Calculated properties

Within PBEsol, Sc-doped BaZrO3 perovskite with 1 Sc on Zr sites and 1 interstitial hydrogen per 8 f.u. (unstressed, most stable arrangement identified, Pm space group, pseudo-cubic notation with a ≤ b ≤ c) (remark: the same calculation in r2SCAN+rVV10 missed its lab check) is found to have a soft-mode wavenumber along a of 109 cm⁻¹, a soft TO mode frequency for E ∥ b of 99 cm⁻¹, a soft-mode frequency along the c axis of 120 cm⁻¹, a fraction of the a-axis ionic permittivity due to the soft mode of 0.23, a relative weight of the soft mode in the phonon part of the permittivity (E ∥ b) of 0.37 and a relative contribution of the soft mode to the lattice dielectric constant along c of 0.11. Within PBEsol ΔSCF on r2SCAN+rVV10 geometries, a Ta atom (in C16H40N4Ta; bonded to 4 N, and to O of the surface) of reacted Ta(NtBu)(NEt2)3 (turned into C16H40N4Ta (with H from the slab, on O)) on hydroxylated monoclinic HfO2(-111) surface (2.3 terminal OH/nm², 2.3 bridging OH/nm²) (0.57 nm⁻² coverage) (remark: not checked against measurements; other products may be lower; less sure for a transition metal in a compound) is found to have a core-level Ta 4f7/2 binding-energy shift (relative to Ta bonded to 4 N in gaseous Ta(NtBu)(NEt2)3) of 0.37 eV. S on O's site next to Zr on Si's site in alpha-quartz SiO2 in P3221 (net spin 0 μB at charge 0 and 1 μB at charge -1) was studied in r2SCAN (remark: this method missed its lab check), where its (0/−1) charge transition level above the VBM equals 6.16 eV and its (0/−1) charge transition level below the CBM equals 0.45 eV. Within PBEsol on rescaled r2SCAN geometries, Ar trapped at a vacancy of C in Ti2AlC in P63/mmc (Ar next to 6 Ti, including the vacancy's formation, Ar taken from Ar gas, removed C referred to the pure element) (remark: not checked against measurements) is found to have a solution energy E_sol excluding zero-point energy of 8.01 eV and a solution energy with zero-point vibrational energy (ZPVE) evaluated at the r2SCAN level of 8.07 eV. Within PBEsol + Boltzmann transport, Pd3Be in No. 63 (remark: the same calculation in r2SCAN missed its lab check) is found to have a ρph along the a axis at 673 K of 10.0 μΩ cm, a ρb(673 K), phonon-limited of 18.1 μΩ cm, a c-axis phonon-limited resistivity at 673 K of 23.1 μΩ cm and a ρph,avg at 673 K (average over directions) of 15.1 μΩ cm. Within HISS, C replacing Hf near the interface of an amorphous HfO2 layer on amorphous SiO2 (0.1 Å into the amorphous SiO2 from interface 2, at a site bonded to 7 O, Fermi level at the VBM of amorphous HfO2, against graphite and hcp Hf) (remark: one site in one model; includes a wider rearrangement of the stack; not converged with the cell's size; a hybrid's energy for a metal is a doubtful reference; not checked against measurements) is found to have a defect formation energy E_f for q = 0 of 8.33 eV, a defect formation energy E_f for q = -1 of 13.60 eV, a defect formation energy E_f for q = -2 of 16.92 eV, a defect formation energy E_f for q = -3 of 22.86 eV and a defect formation energy E_f for q = -4 of 27.71 eV. Within r2SCAN+rVV10//rev-vdW-DF2, Al(iPr-amd)(C2H5)2 adsorbed on Al-terminated Ni2Al3(10-11) (iPr-amd: N,N'-diisopropylacetamidinate) (remark: the same calculation in rev-vdW-DF2 missed its lab check; some starts fell apart, so it may be short-lived) is found to have an E_ads (negative if bound) of -1.91 eV and a formation energy taking Al(s), CH4(g), NH3(g) and H2(g) as the reference states of 7.49 eV. Within harmonic transition-state theory on r2SCAN+rVV10//rev-vdW-DF2, the reaction MeCpH* → (MeCp)* + H* on Si-terminated ZrSi2(021) (axes c < a < b) (MeCpH: 1-methylcyclopentadiene) (remark: the same calculation in rev-vdW-DF2 missed its lab check on barriers) is found to have a log₁₀ of the forward rate constant kf (s⁻¹) at 200 °C of 6.4, a log₁₀ of the forward rate constant kf (s⁻¹) at 300 °C of 7.7, a log₁₀ of the forward rate constant kf (s⁻¹) at 400 °C of 8.7, a log₁₀(k_−1/s⁻¹), reverse step, per site with θ = 1 for each reacting adsorbate, T = 300 °C of 4.8 and a log10 of the probability of reaction per surface impingement from the gas at 300 °C of 0.0. the reaction Ru(chd)(CO)3* → Ru(chd)(CO)2* + CO* on Ru/Si-terminated CsCl-type RuSi(110) (chd: 1,3-cyclohexadiene) was studied in harmonic transition-state theory on optB88-vdW//rev-vdW-DF2 (remark: the same calculation in rev-vdW-DF2 missed its lab check on barriers), where its log₁₀ of the forward rate constant kf (s⁻¹) at 400 °C equals 10.4, its log₁₀(k_−1/s⁻¹), reverse step, per site with θ = 1 for each reacting adsorbate, T = 300 °C equals -0.4 and its log10 of the probability of reaction per surface impingement from the gas at 300 °C equals 0.0. Within PBEsol, W-vacancy-assisted migration of W-site Zr in W (path: the lowest for long-range travel) is found to have a diffusion energy barrier of 1.77 eV. Within harmonic transition-state theory on optB88-vdW//rev-vdW-DF2, the reaction Al(CH3CH(CH2)CH3)3I* + Cu* → Al(CH3CH(CH2)CH3)2I* + Cu(CH3CH(CH2)CH3)* on Al/Cu-terminated θ-CuAl2(101) (remark: the same calculation in rev-vdW-DF2 missed its lab check on barriers; a bond is so stretched that an adsorbate may be little more than its pieces) is found to have a log₁₀(k_−1/s⁻¹), reverse step, per site with θ = 1 for each reacting adsorbate, T = 300 °C of 3.3. A P-on-Be substitution (PBe) in wurtzite BeO in No. 186 (direction-averaged, q = +1, n_def = 1e20 cm⁻³, carrier-phonon scattering not included) was studied in PBEsol (partly with r2SCAN force constants) + T-matrix and Boltzmann transport (remark: the same calculation in r2SCAN missed its lab check on dopants that give free carriers; the defect's scattering is probably a little low; from a small supercell, whose images affect the defect strongly; rough, as an atom is too loosely held to be harmonic), where its phonon thermal conductivity at 300 K with defect-induced force-constant changes but no mass difference equals 123 W/m-K. Within r2SCAN on r2SCAN+rVV10 geometries, a freestanding (001)-oriented Hf0.5Zr0.5O2 thin film 6 cation layers thick, cut from the ferroelectric orthorhombic Pca2_1 phase (polar axis c, Hf and Zr in alternate planes, 1×2 cell, with 2 × (OH⁻ added on the positive face and H⁺ added on the negative face), doped with 1 Y for Hf and 1 interstitial H per 53 Å² cell, dopants in the outermost cation layer at the polarization's negative face) (remark: not checked against measurements; sensitive to the arrangement of H) is found to have a ΔE_vac(doped) − ΔE_vac(undoped) with ΔE_vac taken as positive minus negative polar face of 0.24 eV. Within PBEsol ΔSCF on r2SCAN+rVV10 geometries, a surface Al atom (bonded to 9 Al, and to C of the adsorbate; level with the adsorbate-free surface's top heavy atom) beside the adsorbed product of the step Ni(CO)4 → Ni(CO)3* + CO* on clean Al(111) surface (0.91 nm⁻² coverage) (remark: its lab check passed, but had no case like this; the product may have lower forms) is found to have an Al 2p3/2 core-level binding energy (CLBE, Fermi-level reference, aligned to one measured peak) of 72.87 eV and a ΔEB(Al 2p3/2) relative to the substrate line of 0.23 eV. Within LAK on r2SCAN geometries, an O atom (bonded to 2 In and 1 Ga; 1.61 Å from the defect) at an O vacancy (charge +2; the missing O was bonded to 3 In; nearest metals In at 1.8 Å, In at 2.1 Å, In at 2.5 Å, In at 3.3 Å and Ga at 3.3 Å) in amorphous In-Ga oxide (In:Ga = 2:1) (remark: such values missed their lab check; a learned potential made the glass; includes a lasting rearrangement of the glass) is found to have a ¹⁷O NMR quadrupolar coupling parameter C_Q of 4.34 MHz. the reaction of [Ir(H2O)6]³⁺ with C3H4N2 in water to yield [Ir(C3H4N2)(H2O)5]³⁺ and H2O (ligand, in any protonation state: pyrazole) was studied in ωB97M-V/SMD//B3LYP-D4 with 12 explicit outer waters plus a DLPNO-CCSD(T) correction found without them (remark: the same calculation in ωB97M-V/SMD missed its lab check; the method's mean absolute error on like measurements is 2.3 log units), where its base-10 logarithm of the binding constant K at 25 °C equals 11.1.